Simulation summary

VSn2 (P6_422, #181) by DFT (LDA) (remark: doubtful: it includes the strain energy of another functional's geometry) -> E_form 0.08 eV atom⁻¹
BaPdAg2In4 (R-3m, #166), Cu on the Pd site, site fraction 1/4 by BEEF-vdW -> average DOS within approximately ±0.4 eV of the Fermi level 0.417 states/eV per atom
US2O9 (P-1, #2), N on the O site (site 1 of 9), site fraction 1/18 by MACE-MPA-0 (machine-learned potential) -> substitution energy E_sub 4.26 eV
Ti2GaC MAX phase, P on the C site, site fraction 1/8 by SevenNet-0 (machine-learned potential) -> substitution energy E_sub 0.90 eV
Li3Tl2Br5 (C2/m), (010) surface, 4.2 Å film by GAM (remark: doubtful: it includes the strain energy of another functional's geometry) -> E_surf 0.15 J m-2
BaAgTeF (P4/nmm, #129), Zn on the Ag site, site fraction 1/8 by DFT-HSE06 -> calculated largest E_g near the Fermi energy 1.954 eV, calculated energy of the lowest unoccupied state relative to the highest occupied state 0.000 eV
NbCuSn (Pnma), (010) surface, 7.8 Å film by DFT-HSE06 (remark: doubtful: it includes the strain energy of another functional's geometry) -> E_surf 1.72 J m-2
CoNiCu2 (P-6m2), (11-20) surface, 4.9 Å film by DFT-HSE06 (remark: doubtful: it includes the strain energy of another functional's geometry) -> E_surf 1.49 J m-2
PdNi2Sn (P4/mmm, #123) by HSE12s -> average DOS within approximately ±0.4 eV of the Fermi level 0.408 states/eV per atom
SrAg2S2 (P-3m1, #164), (0001) facet, 6.9 Å slab by DFT (LDA) -> CBM depth below vacuum 4.10 eV
SrCO3 (Ama2, #40) by DFT-r2SCAN -> unit cell dimension a 8.934 Å, b lattice parameter 6.678 Å, unit-cell edge length c 4.702 Å, ρ_calc 3.496 g cm⁻³, average nearest-neighbour interatomic distance 1.529 Å, shortest interatomic distance 1.284 Å; vs measured: SrCO3 (Pnma): density = 3.7 g/cm³ (288 to 298 K)
HfTiPt3 (Cmcm, #63) by optPBE-vdW -> average DOS within approximately ±0.4 eV of the Fermi level 0.620 states/eV per atom
YPd2Ga (Pnma, #62) by DFT-PBEsol -> E_form -0.91 eV atom⁻¹
Mg2RhAu (P4/mmm, #123), (110) facet, 13.7 Å slab by WC -> calculated band gap 0.00 eV
MnSbTe (P3m1, #156), 2D sheet, 3-layer-thick film by rVV10 (remark: doubtful) -> WF 4.89 eV
BaZn3Ga4 (P4/mmm, #123), neutral vacant Ga site, supercell size: 32 atoms, reference: pure elements by DFT-PBEsol -> defect formation enthalpy ΔH_f 1.30 eV
Ti4Co3Pd (R-3m, #166), (11-20) facet, 8.5 Å slab by DFT-PBEsol -> magnetization M 0.01 μB per atom
Ga5AlAsSb5 (P3m1, #156), Ge on the Ga site (site 2 of 5), site fraction 1/15 by DFT (LDA) (remark: doubtful: it includes the strain energy of another functional's geometry) -> substitution energy E_sub 0.88 eV
Ba2Cu2Cd2S5 (C2/m, #12), Ag on the Cu site, site fraction 1/6 by PET-OMat-S (machine-learned potential) -> substitution energy E_sub 0.14 eV
C14 Laves phase BaMg2, (10-10) facet, 5.7 Å slab by DFT-r2SCAN -> average nearest-neighbour interatomic distance 3.278 Å, film thickness measured between the outermost atomic centers 4.098 Å, shortest interatomic distance 2.984 Å
TaNb2Si6 (C222, #21) by DFT-HSE06 -> average DOS within approximately ±0.4 eV of the Fermi level 0.246 states/eV per atom
MgAl2GeN4 (I-42m, #121) by DFT-PBEsol -> modulus of rigidity (Hill average) 98.64 GPa, modulus of elasticity (Hill average) 250.1 GPa, elastic stiffness coefficient c11 262.6 GPa, elastic stiffness coefficient c12 129.5 GPa, elastic stiffness coefficient c13 149.9 GPa
Heusler LiNi2Ge, Au on the Ni site, site fraction 1/16 by AM05 -> average DOS within approximately ±0.4 eV of the Fermi level 0.581 states/eV per atom
Pu2TaRh9 (P-3m1) by mBEEF -> average DOS within approximately ±0.4 eV of the Fermi level 2.680 states/eV per atom
FePd3 (P6_3/mmc, #194), Mo on the Fe site, site fraction 1/6 by DFT-HSE06 -> average DOS within approximately ±0.4 eV of the Fermi level 0.305 states/eV per atom, DOS spin polarization near E_F -3.32 %, net μ_spin per cell 22.53 Bohr magnetons, largest on-site spin moment 3.893 Bohr magnetons
Cd3Hg2S4Te (Imm2) by PET-OMat-S (machine-learned potential) (remark: without LO-TO splitting) -> highest Γ-point phonon frequency 254 cm^-1
PtRh4 (I4/m, #87) by DFT-r2SCAN -> volume 14.0 Å³ per atom
TiFeCoGa (F-43m, #216), (110) facet, 4.1 Å slab by DFT-PBEsol -> calculated band gap 0.00 eV
RuFeIr4 (Pmmm, #47), (110) facet, 4.4 Å slab by TASK -> average DOS within approximately ±0.2 eV of the Fermi level 1.164 states/eV per atom, DOS spin polarization near E_F -4.53 %, largest on-site spin moment 3.407 Bohr magnetons
Pt3Cu4Al (R3m, #160), (11-20) facet, 6.8 Å slab by vdW-DF3-opt1 -> average DOS within approximately ±0.2 eV of the Fermi level 0.691 states/eV per atom
FrAsH (C2/m, #12), neutral vacant Fr site, supercell size: 36 atoms, reference: pure elements by MS1 (remark: doubtful: it includes the strain energy of another functional's geometry) -> defect formation enthalpy ΔH_f 1.46 eV
Ta4NbC5 (I4/m, #87), (001) facet, 4.4 Å slab by DFT-r2SCAN -> WF 3.16 eV